DFT results

formula; symmetry; system; method; remark; result
In3SbTe2; Immm; -; Meep, on r²SCAN+rVV10; -; "extinction ratio of the wire grid at 248 nm 20.5 dB; optical transmission through the wire-grid polarizer (WGP) at 248 nm 46 %"
Fe3S; I-4, tetragonal; -; DFT-r2SCAN; -; average volume per atom 12.3 A^3/atom
Sr3MoN4; Pbca; -; DFT-HSE06; -; net magnetic moment μ 0.00 μB per atom
CdCu2S2SiTe2; C2, monoclinic; -; DFT-HSE06; -; ε(0) 10.1
Al6FeIr5; Cmmm, orthorhombic; -; DFT-r2SCAN; -; "modulus of elasticity in shear 146 GPa; modulus of elasticity 365 GPa"
Ba2Mg6Pb3; P-62m, hexagonal; -; DFT-r2SCAN; -; "ρ 5.17 g/cc; energy relative to competing phases 31 meV atom⁻¹; cohesive energy of the solid 2.45 eV per atom; density of states at the Fermi energy 0.31 per eV per atom"
NbRhSi; Pnma, orthorhombic; -; DFT-r2SCAN; -; r2SCAN electron-phonon resistivity at 300 K in the lowest-resistivity direction, including any SOC correction 42.51 uOhm cm
CsAsOF4; P21/c; (100) surface; r²SCAN+rVV10; -; surface formation energy 0.24 J m⁻²
Mg2NiTa2O8; C2/c; (20-1) surface; DFT-r2SCAN; -; surface formation energy 1.33 J m⁻²
AsSc3Se2; C2/c, monoclinic; -; DFT-r2SCAN; -; calculated band gap 0.00 eV
AuLa4Te3; Cmmm, orthorhombic; temperature: 300, mass of: Te, mass: 24.3; Boltzmann equation in the hybrid HSE06, with Te's mass set to 24.3; "without scattering by electrons or spins, k-mesh untested; metallic, and in good metals electrons carry most of the heat; the lattice part leaves out scattering by electrons, so may be too high"; "⟨κl⟩ (300 K, BTE, HSE06, one element assigned a different mass) 10.54 W m-1 K-1; largest eigenvalue of the κl tensor at 300 K (Peierls–Boltzmann equation, HSE06, mass of one species rescaled) 11.27 W m-1 K-1; lowest directional κL at 300 K from the HSE06 phonon Boltzmann transport equation with one element's mass modified 9.72 W m-1 K-1; lattice thermal conductivity anisotropy ratio κ_max/κ_min at 300 K (BTE, HSE06, one element's mass changed) 1.16; directionally averaged lattice thermal conductivity of the isotopically pure crystal at 300 K from the Boltzmann transport equation using HSE06, with an altered atomic mass for one element 10.56 W m-1 K-1; a-axis phonon thermal conductivity κph at T = 300 K from HSE06 Boltzmann transport with one element's mass artificially changed 10.62 W m-1 K-1"
NiSbS; P213; -; DFT-r2SCAN; -; "modulus of elasticity in shear 57 GPa; modulus of elasticity 144 GPa"